Calculated properties

At the rev-vdW-DF2 level, V on Nb(110) in pseudomorphic registry (remark: the same calculation in r2SCAN+rVV10 missed its lab check on wetting; the program warned about an electronic state) shows an average energy per atom to desorb the whole first monolayer as free atoms of 5.19 eV.

At the rev-vdW-DF2 level, Ni on Ru(0001) in pseudomorphic registry (remark: the same calculation in r2SCAN+rVV10 missed its lab check on wetting; the program warned about an electronic state) shows an average energy per atom to desorb the whole first monolayer as free atoms of 4.96 eV.

At the rev-vdW-DF2 level, Ni on Pt(110) in pseudomorphic registry (remark: the same calculation in r2SCAN+rVV10 missed its lab check on wetting; the program warned about an electronic state) shows an average energy per atom to desorb the whole first monolayer as free atoms of 5.03 eV.

According to rev-vdW-DF2, V on W(110) in pseudomorphic registry (remark: the same calculation in r2SCAN+rVV10 missed its lab check on wetting; the program warned about an electronic state) has an average energy per atom to desorb the whole first monolayer as free atoms of 5.88 eV.